Computed values

r2SCAN predicts that tin dioxide (Fd-3m, #227) has a unit-cell edge length a of 8.944 Å, a ρ of 5.596 g/cm^3, a mean distance to the closest neighbouring atom of 2.100 Å and a shortest nearest-neighbor distance of 2.100 Å. Experimentally, SnO2 (cassiterite, P42/mnm) has a density of 6.99 g/cm³ (pure material).
PBEsol predicts that a neutral C monovacancy (next to 1 Mo, 2 Nb and 3 Ta) in Ta4NbMo2C7 (Cm, #8) (42-atom supercell, elemental reference states) has an energy of formation of 0.23 eV.
vdW-DF2 predicts that a (1 1 0)-oriented surface of sodium tetrafluoroaluminate (Cmcm, #63) (3.5 Å thick film) has an electron affinity of 2.92 eV.
r2SCAN predicts that a neutral Cu antisite on the Si site in Ag2CuSiS4 (I-4, #82) (32 atoms/cell) has a mean radial displacement of the defect's first coordination shell (positive outward) of 0.068 Å and a largest atomic shift in the host crystal of 0.140 Å.
optB88-vdW predicts that Bi substituting for S in β-HgS (F-43m) (1 in 16) has a calculated E_gap (HOMO-LUMO) of 0.000 eV.
PBEsol+DMFT gives AlB2-type NbB2 (P6/mmm) a maximum PM-phase persistent d-shell moment of 0.079 Bohr magnetons and a highest instantaneous on-site magnetic moment of the d electrons of 1.678 Bohr magnetons.
HSE06 predicts that a P atom occupying a S lattice site (site 5 of 6) in Cd3HgZn2S6 (P3m1, #156) (1/18 substitution) has a calculated largest eigenvalue gap in the neighborhood of the Fermi level of 1.753 eV and a calculated E_gap (HOMO-LUMO) of 0.000 eV.
r2SCAN gives a Pt atom occupying a Cu lattice site in V4AuCuC2 (P-6m2, #187) (1/4 substitution) a substitutional energy of -1.79 eV.
r2SCAN gives a P atom occupying an As lattice site in Mn4AlC2As (P-6m2, #187) (1/4 substitution) a near-Fermi-level density of states (DOS, window half-width ≈ 0.4 eV) of 0.416 states/eV per atom, a spin polarization near the Fermi level of -20.51 %, a cell spin magnetic moment of 34.77 Bohr magnetons and a largest atomic spin magnetic moment of 2.325 Bohr magnetons.
r2SCAN gives Ta4MoS3Se7 (Cm, #8) a near-Fermi-level density of states (DOS, window half-width ≈ 0.4 eV) of 0.521 states/eV per atom.
r2SCAN+SOC gives HfZrMoSi2 (Cmmm, #65) a near-Fermi-level density of states (DOS, window half-width ≈ 0.4 eV) of 0.343 states/eV per atom and a mixing energy relative to Hf2MoSi2 and Zr2MoSi2 in the P4/mbm structure of 0.842 meV atom⁻¹.
PBEsol predicts that a neutral Zn antisite on the Pd site (site 1 of 7) in Pd14ZnAs (Amm2, #38) (32-atom supercell, elemental reference states) has an energy of formation of -1.40 eV.
rVV10 gives GeAs2Te4 (R-3m, #166) a calculated largest eigenvalue gap in the neighborhood of the Fermi level of 0.223 eV and a calculated E_gap (HOMO-LUMO) of 0.223 eV.
HSE06@PBE predicts that a (10-10)-oriented surface of PbCdSe2 (P63mc, #186) (11.0 Å thick film) has an electron affinity of 3.76 eV.
r2SCAN predicts that neutral Cu at an interstitial site in TiGaF6 (R-3, #148) (32-atom supercell, elemental reference states) (remark: doubtful: the reference from which the result counts may be unsound) has an energy of formation of 3.14 eV.
HSE06 predicts that a neutral Ta vacancy (next to 12 Pd) in Ta3Pd7Au2 (I4/mmm) (24-atom cell) has a near-Fermi-level density of states (DOS, window half-width ≈ 0.4 eV) of 0.412 states/eV per atom.